DFT results

In experiments on LiIO3 (P63), the band gap is 4.37 eV (298 K). When α-lithium iodate is calculated with hybrid DFT (HSE06), the calculated VBM–CBM gap is 5.06 eV.

We ran hybrid DFT (HSE06) on SrZnHgAl2 (space group Cmcm) and found that its calculated VBM–CBM gap is 0.00 eV.